Computed values

[DFT-r2SCAN] Sc₂SiC in C2/c: average QTAIM atomic volume of Sc = 10.8 Å3, average QTAIM atomic volume of Si = 27.4 Å3, average QTAIM atomic volume of C = 17.5 Å3
[r²SCAN+rVV10 shifted to the HSE06 gap] C₁₄H₁₈Cu₂N₂O₁₄ in P1̄: principal refractive index at 589 nm (47° from b) = 1.62, index of refraction at 589 nm along a principal axis tilted 45° from a = 1.71, n at 589 nm along the indicatrix axis 40° from the crystallographic c axis = 1.78
[r²SCAN+rVV10] SnSCNF in Pnma: energy offset between the first and second valence bands = 0.00 eV
[DFT-r2SCAN] MgZnO2 in I-42d: Zn quadrupolar coupling constant C_Q (absolute value) = 0.266 MHz, Zn NQR frequency ν_NQR (highest line) = 0.080 MHz, V_zz at the O nucleus = -3.58 ×10²¹ V/m², EFG asymmetry parameter η at the O site = 0.93, O quadrupolar coupling constant C_Q (absolute value) = 2.22 MHz, O NQR frequency ν_NQR (highest line) = 0.593 MHz
[r²SCAN+rVV10] CdKSb in P4/nmm: elastic constant C11 = 58.9 GPa, elastic constant C12 = 11.4 GPa, elastic constant C13 = 16.3 GPa, elastic constant C33 = 42.1 GPa, elastic constant C44 = 9.9 GPa, elastic constant C66 = 17.0 GPa
[DFT-r2SCAN] AgNiCa₂ in Amm2: L* = 81, colour parameter a* = 1, color parameter b* = 0.00, chroma (C*_ab) = 1
[DFT-r2SCAN] LiNa₂K₃TeO₆ in Cc: G = 32.8 GPa, E-modulus = 83.3 GPa, Poisson coefficient = 0.27, density = 3.52 g/cm^3, bulk modulus −V(∂P/∂V) = 60.6 GPa, A^U = 0.82
[r²SCAN+rVV10] NpPbK₂Cl₈ in P2/m: density-of-states mass of conduction electrons = 6.2 m_e, CB effective density of states at 300 K = 3.8e+20 cm⁻³, energy offset of the next same-spin conduction band = 0.00 eV, exchange splitting between the conduction band minima of the two spin channels = 1.00 eV, effective mass (holes) = 2.8 m_e, hole DOS mass m_dh = 2.0 m_e
[DFT-HSE06] barium iodate in C2/c: calculated direct gap E_g^dir = 5.12 eV, calculated band gap with SOC = 4.98 eV, calculated E_g^dir (with SOC) = 5.07 eV
[r²SCAN+rVV10] K₆IBr₅ in C2/m: electron effective mass = 0.38 m_e
[r²SCAN shifted to the HSE06 gap] Pt₂AgS₄ in P2/m: n_b(589 nm) = 4.32, refractive index at 589 nm approximately along c* = 4.54, index of refraction at 589 nm along a principal axis tilted 5° from a = 5.08
[DFT-r2SCAN] Sc₃YNa₄Se₈ in R3̄m: shortest Sc–Se distance = 2.74 angstrom, shortest Y–Se distance = 2.83 angstrom, shortest Na–Se distance = 2.93 angstrom
[r²SCAN+rVV10] C₈H₄CuN₄NiS₄ in P4₂/mmc: spectral position of the reflectivity minimum = 590 nm, reflectance at the dip = 8 %
[DFT-r2SCAN] Ni₉Y₂Ca in R3̄m: net spin moment = 0.19 Bohr magnetons per atom
[DFT-r2SCAN] ordered LaIn₀.₂₅Al₀.₇₅ in R3̄m: G = 28.8 GPa, E-modulus = 72.9 GPa, Poisson coefficient = 0.26, density = 5.46 g/cm^3, bulk modulus −V(∂P/∂V) = 51.5 GPa, A^U = 2.4
[DFT-r2SCAN] NiMnBaAs₂ in I4̄m2: volume magnetization μ_0M = 0.33 T, spin polarisation P(E_F) = 99 %